Calculations on WCl5 adsorbed on a full inhibitor layer of acetylacetone (enol) (bound by Hacac + OH* → C5H7O2* + H2O; 3.6 per nm²), less one molecule per cell, on amorphous Al2O3 with 7.2 OH/nm² (1.11 nm² cell, gas at 10 Pa) with transition-state theory on HSE06-D3(BJ)//r2SCAN+rVV10 (remark: not checked against measurements; one patch of a glass that a learned potential made; the slab has a lower form; with estimated vibrations) yield a common logarithm of the fraction of sites occupied by the intact molecule at equilibrium at 400 °C, disregarding reactions of -5.5.

With PBE0-D3(BJ)//ωB97X-D3(BJ), we obtain for the gas-phase ion-pair formation e⁻ + Mo(NtBu)Br2 → MoBr2⁻ + NtBu⁺ (rearranged) + e⁻ (remark: not checked against measurements) a thermochemical threshold E_th(0 K) of 8.12 eV.

Calculations on the band of the Ge-O stretch of OH bonded to Ge (one mode per cell) at the reacting site after the step H2O(g) → OH* + H* (at the two atoms of one dimer (bare Ge and bare Ge)) on otherwise H-covered Si(001)-2×1 (2.4 nm² cell) with rev-vdW-DF2 (remark: the product may have lower forms) yield an average length of the stretching bonds of 1.823 Å.

With ωB97M-V//ωB97X-D3(BJ), we obtain for the gas-phase ion-pair formation e⁻ + MoMeF2 → MoF2⁻ + CH3⁺ + e⁻ (remark: not checked against measurements; a ground state's spin is unsure) a thermochemical threshold E_th(0 K) of 11.09 eV.

With r2SCAN + SOC, we obtain for Cs2In3 (space group I4/mmm) (r2SCAN structure) (remark: its Fermi surface is small, so slight doping could change this greatly; it has a gap, or nearly one, in some functional, so may be no metal) a ⟨v_F⟩ of 4.05 ×10⁵ m/s.

Calculations on P on the Ti site at the (131) twin boundary in C54 TiSi2 (one solute atom per 0.73 nm², with a the shortest axis and c the longest) with DFT-PBEsol (remark: not checked against measurements) yield a Rice-Wang change in work of separation per solute atom, solute at its most stable site on either fracture surface (negative if embrittling) of -1.87 eV.

Calculations on gaseous NO2 (name: nitrogen dioxide) with r2SCAN-D4//ωB97X-D3(BJ) (remark: not checked against measurements) yield a vertical IP of 11.36 eV, an AIE of 9.65 eV, an EA_v of 1.01 eV and an anion VDE of 2.50 eV.

With PBEsol + Landauer transport, we obtain for the bcc Mo(110) / 9 atomic planes of O-terminated monoclinic MoO2(010) / bcc W(110) junction (listed from the bottom up, matched at 12:3:12 surface cells, strained by up to 3.8%, each crystal's close-packed rows turned from the last one's by 12° then 12°) (remark: the same calculation in r2SCAN missed its lab check on sharp joins of pure metals; an idealized interface; a layer is distorted or partly rebuilt; its magnetic state is unsure; a lower structure may exist) a RA product of 3.85 fΩ m², a mean electron reflectance for upward incidence from the lower Mo of 82.9 %, an electron reflection coefficient R (mean), top W side incidence of 77.2 % and a Landauer conductance per unit area of 0.2079 ×10¹⁵ S/m².